DFT results

Within DFT (r2SCAN), tetragonal Ni₂Ti₂Hf (P4/mbm, No. 127) is found to have a mean Hf Bader volume of 18.0 Å3, a mean Ti Bader volume of 10.9 Å3 and a mean Ni Bader volume of 18.0 Å3.
Within r2SCAN+rVV10, RaAsS3 (P21/c) is found to have a mean Ra Bader volume of 30.9 Å3, a mean As Bader volume of 15.3 Å3 and a mean S Bader volume of 31.9 Å3.
orthorhombic Zn₆Sr₅Ba (Cmmm, No. 65) was studied in DFT (r2SCAN), where its mean Ba Bader volume equals 30.1 Å3, its mean Sr Bader volume equals 22.3 Å3 and its mean Zn Bader volume equals 36.5 Å3.
monoclinic Hg₃RbCl₇ (C2/m, No. 12) was studied in r2SCAN+rVV10, where its mean Rb Bader volume equals 28.3 Å3, its mean Hg Bader volume equals 22.1 Å3 and its mean Cl Bader volume equals 29.0 Å3.
tetragonal Li₂CaSiO₄ (lithium calcium silicate) (I-42m, No. 121) was studied in DFT (r2SCAN), where its mean Li Bader volume equals 2.9 Å3, its mean Ca Bader volume equals 11.8 Å3, its mean Si Bader volume equals 2.8 Å3 and its mean O Bader volume equals 15.3 Å3.
rhombohedral ordered PdIn₀.₂₅Ga₀.₇₅ (R3, No. 146) was studied in DFT (r2SCAN), where its mean Pd Bader volume equals 17.5 Å3, its mean In Bader volume equals 15.4 Å3 and its mean Ga Bader volume equals 13.1 Å3.
Ba8SrSb6 (R-3) was studied in r2SCAN+rVV10, where its mean Ba Bader volume equals 32.5 Å3, its mean Sr Bader volume equals 24.5 Å3 and its mean Sb Bader volume equals 61.1 Å3.
CaFe2O4-type Dy₂BaS₄ was studied in r2SCAN+rVV10, where its mean Ba Bader volume equals 25.6 Å3, its mean Dy Bader volume equals 15.7 Å3 and its mean S Bader volume equals 30.1 Å3.
orthorhombic InAu₂Mg (Pmmn, No. 59) was studied in DFT (r2SCAN), where its mean Mg Bader volume equals 5.9 Å3, its mean Au Bader volume equals 25.2 Å3 and its mean In Bader volume equals 18.1 Å3.
Within r2SCAN+rVV10, Ba3Au2 (R-3m) is found to have a mean Ba Bader volume of 42.0 Å3 and a mean Au Bader volume of 44.7 Å3.
monoclinic Co₂S₃ (cobalt(III) sulfide) (P2₁/m, No. 11) was studied in DFT (r2SCAN), where its mean Co Bader volume equals 9.1 Å3 and its mean S Bader volume equals 18.9 Å3.
Within DFT (r2SCAN), tetragonal Ir₉RhMn₂ (P4/mmm, No. 123) is found to have a mean Mn Bader volume of 9.0 Å3, a mean Rh Bader volume of 12.6 Å3 and a mean Ir Bader volume of 15.2 Å3.